α-SnO, F–H defect pair (F_O–H_i), charge state +2
functional: r²SCAN
remark: such values missed their lab check, which had only other elements
ΔE_B(Sn 3d) w.r.t. perfect bulk (initial-state approx., 1 atom, 3.8 Å from defect center): 0.40 eV
ΔE_B(Sn 3d) w.r.t. perfect bulk (initial-state approx., 1 atom, 4.1 Å from defect center): 0.56 eV